According to PBEsol, Au self-diffusion along the Σ5 (210)[001] symmetric tilt grain boundary in fcc Au (remark: the same calculation in r2SCAN missed its lab check) has a migration barrier of the Au vacancy (along [001]) of 0.39 eV and a migration barrier of the Au vacancy (along [1-20]) of 0.38 eV.